First-principles data

Compound  Symmetry  System  Theory  Remark  Principal component of A(¹⁷O) with the smallest absolute value [MHz]  ¹⁷O principal hyperfine coupling constant (middle by magnitude) [MHz]  Largest-magnitude principal value of the ¹⁷O hyperfine tensor [MHz]  Core-polarisation term of the isotropic ¹⁷O HFCC [MHz]
monoclinic HfO2  P21/c  S on O's site next to interstitial H, charge 0, spin 1/2, on the O site with 3 Hf at a mean 2.08 Å, about C1 symmetry, nucleus: O with 3 Hf at 2.08 to 2.12 Å, 4.16 Å from the atom with the most spin  DFT-HSE06  this charge is never the stable one  -10.3  -10.4  -23.6  3.41
monoclinic ZrO$_{2}$  #14  substitutional germanium on the zirconium site adjacent to substitutional strontium on the zirconium site (GeZr–SrZr), charge -1, spin 1/2, about C1 symmetry, nucleus: O with 3 Zr at 2.05 to 2.18 Å, 2.72 Å from the atom with the most spin  DFT-HSE06  this charge is never the stable one  0.01  -0.05  -7.62  1.93
cubic Y$_{2}$O$_{3}$  -  substitutional fluorine on the oxygen site adjacent to substitutional germanium on the yttrium site (FO–GeY), charge -1, spin 1/2, on the Y site with 6 O at a mean 2.28 Å, about C1 symmetry, nucleus: O with 1 Ge at 1.92 Å and 3 Y at 2.26 to 2.42 Å, 1.92 Å from the atom with the most spin  DFT-HSE06  -  2.47  2.70  -18.2  4.81
wurtzite ZnO  P63mc  Cu on Zn's site next to S on O's site, charge 0, spin 1/2, about Cs symmetry, nucleus: O with 1 Cu at 1.91 Å and 3 Zn at 1.96 to 1.98 Å, 1.91 Å from the atom with the most spin, mean of 2 alike  DFT-HSE06  -  -9.83  -10.2  -46.6  9.55
alpha-quartz SiO2  P3221  Zr on Si's site next to interstitial K, charge 0, spin 1/2, about C1 symmetry, nucleus: O with 2 Si at 1.62 Å, 3.31 Å from the atom with the most spin  DFT-HSE06  this charge is never the stable one  -15.1  -15.2  -17.5  0.15
sapphire (Al$_{2}$O$_{3}$)  -  substitutional zirconium on the aluminum site adjacent to substitutional zirconium on the aluminum site (ZrAl–ZrAl), charge -1, spin 1/2, about Ci symmetry, nucleus: O with 2 Al at 1.74 to 1.83 Å and 2 Zr at 2.09 to 2.12 Å, 2.09 Å from the atom with the most spin, mean of 2 alike  DFT-HSE06  -  -5.24  5.65  5.92  2.49
monoclinic InGaZnO$_{4}$  #10  substitutional lithium on the zinc site adjacent to fluorine in an interstitial position (Li$_\text{Zn}$–F$_\text{i}$), Ga and Zn ordered in rows, charge -1, spin 1/2, about C1 symmetry, nucleus: O with 2 Ga at 1.82 to 2.14 Å and 1 Zn at 2.12 Å, with the most spin  DFT-HSE06  -  70.4  70.7  -267  97.0
monoclinic Ga$_{2}$O$_{3}$  -  substitutional beryllium on the gallium site adjacent to substitutional indium on the gallium site (BeGa–InGa), charge +1, spin 1, on the Ga site with 4 O at a mean 1.84 Å and the Ga site with 6 O at a mean 2.00 Å, about C1 symmetry, nucleus: O with 1 Be at 1.73 Å and 2 Ga at 1.93 to 2.11 Å, 2.59 Å from the atom with the most spin  DFT-HSE06  -  22.5  22.9  -147  49.0